compound & system & functional & remark & standard ΔG at 25 °C [kJ/mol] \\
\hline
aqueous conversion of [Ce(C6H8N3O2)(H2O)7]²⁺ (tricapped trigonal prismatic, doublet, ligand bound by 1 amine N and 1 carboxyl O, protonated at ring N) to [Ce(C6H8N3O2)(H2O)6]²⁺ (tricapped trigonal prismatic, doublet, ligand bound by 1 amine N, 1 carboxyl O and 1 ring N, protonated at ring N) & balanced by liquid water; ligand, in any protonation state: L-histidinate & PBE0-D3(BJ)/SMD//B3LYP-D4 with no outer waters & not checked against measurements & -5.9 \\
aqueous conversion of [Sr(C5H7O2)(OH)(H2O)5] (distorted dodecahedral, singlet, ligand bound by 2 carbonyl O) to [Sr(C5H7O2)(OH)(H2O)4] (capped trigonal prismatic, singlet, ligand bound by 2 carbonyl O) & balanced by liquid water; ligand, in any protonation state: acetylacetonate & ωB97M-V/SMD//B3LYP-D4 with no outer waters & not checked against measurements & 0.1 \\
aqueous conversion of [Fe(C5H11NO2S)(OH)(H2O)4]²⁺ (octahedral, sextet, ligand bound by 1 carboxyl O, protonated at amine N) to [Fe(C5H11NO2S)(OH)(H2O)3]²⁺ (octahedral, sextet, ligand bound by 1 carboxyl O and 1 thioether S, protonated at amine N) & balanced by liquid water; ligand, in any protonation state: L-methioninate & ωB97M-V/SMD//B3LYP-D4 with no outer waters & not checked against measurements & -1.2 \\
aqueous conversion of [La(C2H5O7P2)(H2O)5] (distorted dodecahedral, singlet, ligand bound by 3 phosphoryl O, protonated at alcohol O and phosphoryl O) to [La(C2H5O7P2)(H2O)7] (tricapped trigonal prismatic, singlet, ligand bound by 2 phosphoryl O, protonated at alcohol O and phosphoryl O) & balanced by liquid water; ligand, in any protonation state: 1-hydroxyethane-1,1-diphosphonate & ωB97M-V/SMD//B3LYP-D4 with no outer waters & not checked against measurements & 16.5 \\